Calculated properties

Task: estimate the r2SCAN+U result for K2FeF5 [Pnma, no. 62].
Answer: energy offset ΔE to the next same-spin valence band 0.00 eV

Task: estimate the r2SCAN+rVV10 result for 2H-TaSe2 [P63/mmc, no. 194].
Answer: energy offset ΔE to the next same-spin valence band 0.00 eV

Q: What does r2SCAN+rVV10 give for Cs2CoSe2 [Ibam, no. 72]?
A: The energy offset ΔE to the next same-spin valence band is 0.00 eV.

Task: estimate the DFT-r2SCAN result for Ba2Mn2As2O [C2/m, no. 12].
Answer: energy offset ΔE to the next same-spin valence band 0.12 eV

Task: estimate the DFT-r2SCAN result for K2F3 [Imma, no. 74].
Answer: energy offset ΔE to the next same-spin valence band 0.00 eV and absolute energy difference between the majority- and minority-spin VBMs 0.00 eV

Q: What does r2SCAN+U+rVV10 give for Cs2Mn3Br8 [C2/m, no. 12]?
A: The energy offset ΔE to the next same-spin valence band is 0.03 eV.

Task: estimate the r2SCAN+U result for CoP2O6 [C2/c, no. 15].
Answer: energy offset ΔE to the next same-spin valence band 0.06 eV and absolute energy difference between the majority- and minority-spin VBMs 0.03 eV

Q: What does r2SCAN+U give for Ca2CoNbO6 [P21/m, no. 11]?
A: The energy offset ΔE to the next same-spin valence band is 0.00 eV.

Q: What does DFT-r2SCAN give for Au3PoO6 [C2/m, no. 12]?
A: The energy offset ΔE to the next same-spin valence band is 0.98 eV.

Q: What does r2SCAN+rVV10 give for C8H12N6NiO6 [P21/c]?
A: The energy offset ΔE to the next same-spin valence band is 0.20 eV.

Q: What does DFT-r2SCAN give for LiSr2OsN4 [P21/m]?
A: The energy offset ΔE to the next same-spin valence band is 0.00 eV.

Q: What does r2SCAN+rVV10 give for MnTl2SnPo4 [I-42m, no. 121]?
A: The energy offset ΔE to the next same-spin valence band is 0.15 eV.